Calculated properties

A (010)-oriented surface of gallium tantalate (GaTaO4) in Pna21 (film 13.9 angstroms in thickness) was studied in HSE, where its IP equals 9.10 eV.

Within HSE, a (100)-oriented surface of Sr2CuGe2O7 in P-421m (film 4.1 angstroms in thickness) is found to have an IP of 6.34 eV.

Within HSE, a (11-20)-oriented surface of ordered Ga0.75Al0.25N in R3m (film 7.9 angstroms in thickness) is found to have an IP of 6.32 eV.

A (001)-oriented surface of KGaSe2 in C2/c (film 5.4 angstroms in thickness) was studied in HSE, where its IP equals 5.83 eV.

Within HSE, a (11-20)-oriented surface of Ga2Al2BAs5 in R3m (film 5.8 angstroms in thickness) is found to have an IP of 5.07 eV.

Within LDA, the (111) surface of Mg2C in Fm-3m (18.8 Å film) is found to have an IP of 2.85 eV.

The (001) surface of GeSi3 in Pmmn (16.4 Å film, hydrogen-capped) was studied in LDA, where its IP equals 4.78 eV.

Within LDA, a (100) film of Ba2MgF6 (about 8 Å thick (on the ordered crystal's own axes), with Br for the outermost F) is found to have an IP of 6.48 eV.

Within LDA, a (110)-oriented surface of strontium carbonate (SrCO3) in Ama2 (film 10.7 angstroms in thickness) is found to have an IP of 5.72 eV.

Within HSEsol, a (10-10)-oriented surface of GaAl2P3 in P31m (film 17.3 angstroms in thickness) is found to have an IP of 6.03 eV.

Within SCAN+rVV10, a 2D sheet of LaBrI2 is found to have an IP of 6.56 eV.

The (010) surface of RbCaBrI2 in P21/m (6.9 Å film) was studied in HISS, where its IP equals 6.92 eV.